{"formula": "a-InGaZnO4 cooled at a rate of 3 × 10¹² K/s", "case": "interstitial H (charge -1)", "xc": "r2SCAN", "remark": "not checked against measurements; a learned potential made the glass; without the cell's charged background, about 0.2 eV higher per unit of positive charge; with the core hole its sign may differ; most sites include a lasting rearrangement of the glass; most sites probably have a lower form", "initial-state O 1s BE shift (avg. over O within 4 Å of the defect vs. same atoms without it, avg. of 28 sites) [eV]": -0.08, "lowest of 28 per-site averages of the initial-state O 1s XPS binding energy shift for oxygen within 4 Å of the defect, with respect to the same atoms in its absence [eV]": -0.27, "initial-state ΔEB(O 1s) (mean for the defect's O neighbors within 4 Å, referenced to the same atoms in the defect-free cell, highest of 28 sites) [eV]": 0.15}
{"formula": "a-GaZnO (Ga:Zn = 1:2)", "case": "O atom (bonded to 4 Zn; 2.98 Å from the defect) at an O vacancy (charge 0; the missing O was bonded to 1 Ga and 3 Zn; nearest metals Zn at 1.5 Å, Ga at 1.7 Å, Zn at 2.0 Å, Zn at 3.1 Å and Zn at 3.2 Å)", "xc": "r2SCAN", "remark": "not checked against measurements; a learned potential made the glass; with the core hole its sign may differ", "initial-state O 1s binding energy relative to the average for oxygen in the defect-free film [eV]": -0.17, "initial-state O 1s core-level shift (CLS) from the same atom's binding energy in the pristine structure [eV]": -0.10}
{"formula": "a-InZnO (In:Zn = 1:3)", "case": "O atom (bonded to 1 In and 3 Zn; 3.72 Å from the defect) at interstitial H (charge -1; as H on metal; nearest metals Zn at 1.7 Å, In at 1.9 Å, Zn at 2.6 Å, Zn at 2.8 Å and Zn at 3.2 Å)", "xc": "r2SCAN", "remark": "not checked against measurements; a learned potential made the glass; usually not the lowest form at this charge; without the cell's charged background, about 0.2 eV higher per unit of positive charge; with the core hole its sign may differ", "initial-state O 1s binding energy relative to the average for oxygen in the defect-free film [eV]": 0.03, "initial-state O 1s core-level shift (CLS) from the same atom's binding energy in the pristine structure [eV]": -0.01}
{"formula": "amorphous 1:3:6 indium-gallium-zinc oxide", "case": "O atom (bonded to 3 Zn; 2.74 Å from the defect) at an O vacancy holding one H (charge -1; as H on metal; the missing O was bonded to 1 Ga and 3 Zn; nearest metals Ga at 1.7 Å, Zn at 2.0 Å, Zn at 2.7 Å, Zn at 3.1 Å and Zn at 3.2 Å)", "xc": "r2SCAN", "remark": "not checked against measurements; a learned potential made the glass; it may ionize in a larger cell; metals trap two of the electrons, and in HSE06 such forms are almost never as stable as charge +1; without the cell's charged background, about 0.2 eV higher per unit of positive charge; with the core hole its sign may differ", "initial-state O 1s binding energy relative to the average for oxygen in the defect-free film [eV]": -0.27, "initial-state O 1s core-level shift (CLS) from the same atom's binding energy in the pristine structure [eV]": 0.05}
{"formula": "amorphous In-Ga oxide (In:Ga = 3:1)", "case": "O atom (bonded to 2 In and 1 Ga; 2.97 Å from the defect) at interstitial H (charge -1; as H on metal; nearest metals In at 1.8 Å, In at 2.0 Å, Ga at 2.8 Å, In at 3.0 Å and Ga at 3.7 Å)", "xc": "r2SCAN", "remark": "not checked against measurements; a learned potential made the glass; usually not the lowest form at this charge; without the cell's charged background, about 0.2 eV higher per unit of positive charge; with the core hole its sign may differ", "initial-state O 1s binding energy relative to the average for oxygen in the defect-free film [eV]": -0.30, "initial-state O 1s core-level shift (CLS) from the same atom's binding energy in the pristine structure [eV]": 0.05}
{"formula": "a-InGaO (In:Ga = 1:1)", "case": "O atom (bonded to 2 In and 1 Ga; 3.19 Å from the defect) at an O vacancy (charge 0; the missing O was bonded to 1 In and 2 Ga; nearest metals Ga at 1.6 Å, In at 1.6 Å, Ga at 2.7 Å, Ga at 3.0 Å and In at 3.2 Å)", "xc": "r2SCAN", "remark": "not checked against measurements; a learned potential made the glass; with the core hole its sign may differ", "initial-state O 1s binding energy relative to the average for oxygen in the defect-free film [eV]": -0.34, "initial-state O 1s core-level shift (CLS) from the same atom's binding energy in the pristine structure [eV]": 0.06}
{"formula": "amorphous 1:1:4 indium-gallium-zinc oxide", "case": "O atom (bonded to 4 Zn; 3.66 Å from the defect) at interstitial H (charge +1; as a hydroxyl; nearest metals Zn at 2.3 Å, Zn at 2.4 Å, Zn at 2.5 Å, Zn at 2.6 Å and In at 2.7 Å)", "xc": "r2SCAN", "remark": "not checked against measurements; a learned potential made the glass; without the cell's charged background, about 0.2 eV higher per unit of positive charge; with the core hole its sign may differ", "initial-state O 1s binding energy relative to the average for oxygen in the defect-free film [eV]": 0.03, "initial-state O 1s core-level shift (CLS) from the same atom's binding energy in the pristine structure [eV]": 0.00}
{"formula": "amorphous 1:1:2 indium-gallium-zinc oxide", "case": "O atom (bonded to 1 In and 3 Zn; 3.15 Å from the defect) at an O vacancy holding one H (charge +1; as H on metal; the missing O was bonded to 1 In, 1 Ga and 2 Zn; nearest metals Zn at 2.0 Å, Zn at 2.0 Å, In at 2.2 Å, Ga at 2.5 Å and Zn at 3.4 Å)", "xc": "r2SCAN", "remark": "not checked against measurements; a learned potential made the glass; without the cell's charged background, about 0.2 eV higher per unit of positive charge; with the core hole its sign may differ", "initial-state O 1s binding energy relative to the average for oxygen in the defect-free film [eV]": -0.23, "initial-state O 1s core-level shift (CLS) from the same atom's binding energy in the pristine structure [eV]": 0.05}